Simulation summary

r2SCAN meta-GGA run on NbTi2ZrSi8 (space group Pmm2) finished: density of states within about 0.4 eV of the Fermi level = 0.327 states/eV per atom
r2SCAN+rVV10 run on GeBiGa3Te7 (space group P3m1), ε_biax = +1.5% in the (0001) plane (remark: doubtful: the average over energy may be far from the value at the Fermi level itself, and can even change the other way) finished: density of states within about 0.4 eV of the Fermi level = 0.297 states/eV per atom
PBE+D3(BJ) run on VW3S8 (space group Pmm2) finished: density of states within about 0.4 eV of the Fermi level = 0.235 states/eV per atom
DFT (PBE) run on Hf5Se6Te4 (space group P3m1) finished: density of states within about 0.4 eV of the Fermi level = 0.188 states/eV per atom
r2SCAN meta-GGA run on Pt2Ti2GeSi (space group Pmn21), uniaxial [010] strain of +0.5% (remark: doubtful: the average over energy may be far from the value at the Fermi level itself, and can even change the other way) finished: density of states within about 0.4 eV of the Fermi level = 0.384 states/eV per atom
DFT (PBEsol) run on CrWO6 (space group P4212) finished: density of states within about 0.4 eV of the Fermi level = 0.104 states/eV per atom
rSCAN run on NbTa5N6 (space group P-6) finished: density of states within about 0.4 eV of the Fermi level = 0.111 states/eV per atom
DFT-LDA run on AlTi3C2 (space group P63/mmc), uniaxial [11-20] strain of +3% finished: density of states within about 0.4 eV of the Fermi level = 0.331 states/eV per atom
LDA (VWN) run on GaIn4CuS8 (space group F-43m), ε_biax = +2% in the (111) plane finished: density of states within about 0.4 eV of the Fermi level = 0.098 states/eV per atom
rev-vdW-DF2 run on Mn2AsCl (space group P4mm), +1.5% shear deformation between [110] and [001] finished: density of states within about 0.4 eV of the Fermi level = 0.371 states/eV per atom, largest spin moment on one atom = 3.453 μB, energy relative to the unstrained cell = 0.203 meV/atom, shear stress = 0.208 GPa
revTPSS run on Ga2In4N3As3 (space group Cm) finished: density of states within about 0.4 eV of the Fermi level = 0.133 states/eV per atom
DFT (PBE) run on Mn (space group I4/mmm) finished: density of states within about 0.4 eV of the Fermi level = 1.242 states/eV per atom, largest spin moment on one atom = 1.877 μB [experiment: Mn (α): ordered moment = 1.9 μB (for Mn, site I)]
DFT (PBE) run on Mo3Cr3CN5 (space group P3m1) finished: density of states within about 0.4 eV of the Fermi level = 0.665 states/eV per atom, spin polarisation near the Fermi level = 35.04 %, largest spin moment on one atom = 2.620 μB
RPBE run on MnFe2CoNi8 (space group C2/m), +1% uniaxial strain along [100] finished: density of states within about 0.4 eV of the Fermi level = 0.822 states/eV per atom, spin polarisation near the Fermi level = -43.73 %, largest spin moment on one atom = 3.163 μB
DFT-LDA run on Mo2TiWTe8 (space group Cm), ε_biax = +0.5% in the (100) plane finished: density of states within about 0.4 eV of the Fermi level = 0.429 states/eV per atom
TPSS run on MoWB4 (space group P-6m2) finished: density of states within about 0.4 eV of the Fermi level = 0.272 states/eV per atom
rVV10 run on Ge2V2Te5 (space group P-3m1), P-3m1 ordering, 29% unlike pairs (remark: doubtful) finished: density of states within about 0.4 eV of the Fermi level = 0.688 states/eV per atom, spin polarisation near the Fermi level = 91.81 %
DFT (PBE) run on CoIr (space group P4/mmm) finished: density of states within about 0.4 eV of the Fermi level = 1.390 states/eV per atom, spin polarisation near the Fermi level = -7.04 %, largest spin moment on one atom = 0.958 μB
revPBE+D3(BJ) run on Sn3C2Ge (space group Cmc21) finished: density of states within about 0.4 eV of the Fermi level = 0.112 states/eV per atom
DFT (PBEsol) run on VBe12 (space group I4/mmm) finished: density of states within about 0.4 eV of the Fermi level = 0.231 states/eV per atom, spin polarisation near the Fermi level = -0.94 %, largest spin moment on one atom = 0.311 μB
r2SCAN meta-GGA run on CaPtGa (space group Pnma), -2% uniaxial strain along [100] finished: density of states within about 0.4 eV of the Fermi level = 0.496 states/eV per atom, energy relative to the unstrained cell = 2.010 meV/atom, uniaxial stress, positive in tension = -1.678 GPa
DFT-LDA run on violarite (Ni2FeS4), ε_biax = -1.5% in the (111) plane finished: density of states within about 0.4 eV of the Fermi level = 0.529 states/eV per atom
DFT-LDA run on VTiSi4 (space group P2/c), uniaxial [100] strain of +1% finished: density of states within about 0.4 eV of the Fermi level = 0.378 states/eV per atom, energy relative to the unstrained cell = 0.942 meV/atom, uniaxial stress, positive in tension = 2.441 GPa
r2SCAN meta-GGA run on WS3 (space group P6/mmm) finished: density of states within about 0.4 eV of the Fermi level = 0.462 states/eV per atom
DFT-LDA run on SnVTe4 (space group P2/m) finished: density of states within about 0.4 eV of the Fermi level = 0.720 states/eV per atom, largest spin moment on one atom = 0.001 μB
LDA+SOC run on MoReS2Se2 (space group P3m1) finished: density of states within about 0.4 eV of the Fermi level = 0.387 states/eV per atom
DFT-LDA run on HgNiF3 (space group Pm-3m), spins antiparallel between neighbouring (001) planes finished: density of states within about 0.4 eV of the Fermi level = 0.592 states/eV per atom, largest spin moment on one atom = 1.503 μB, energy relative to the ferromagnetic start = -108.8 meV per Ni atom
DFT (PBE) run on WCuBa2O6 (space group P4/mmm), P4/mmm ordering, 33% unlike pairs finished: density of states within about 0.4 eV of the Fermi level = 0.137 states/eV per atom
GFN1-xTB (tight binding) run on Si3C2Ge (space group P3m1), at 6 GPa (remark: doubtful: the average over energy may be far from the value at the Fermi level itself, and can even change the other way) finished: density of states within about 0.4 eV of the Fermi level = 0.287 states/eV per atom
r2SCAN meta-GGA run on Al6Te7 (space group P21/m) finished: density of states within about 0.4 eV of the Fermi level = 0.164 states/eV per atom
vdW-DF-cx run on W6LiSe8 (space group R-3) finished: density of states within about 0.4 eV of the Fermi level = 0.490 states/eV per atom
r2SCAN meta-GGA run on Ni5PdPt3Fe3 (space group Pm), uniaxial [100] strain of +1.5% finished: density of states within about 0.4 eV of the Fermi level = 0.649 states/eV per atom, spin polarisation near the Fermi level = -53.90 %, largest spin moment on one atom = 3.382 μB